[optB88-vdW//rev-vdW-DF2] reaction Ru(CH2CHCHCH2)(PhEt)* + O* → Ru(PhEt)* + CH2CHCHCH2O* on Ru(0001) precovered with 7.5 O per nm², 1.59 nm² cell, PhEt: ethylbenzene (remark: the same calculation in rev-vdW-DF2 missed its lab check on clean surfaces' barriers; the barrier may be far too high, as the path may not begin at the reactant's lowest pose; the clean surface was searched harder than the layer; only an estimate, as no saddle converged; the clean surface's cell may differ in width; the clean surface's value is doubtful; it binds differently on the clean surface): change in transition-state energy from the clean surface, with both energies relative to the gas = 1.62 eV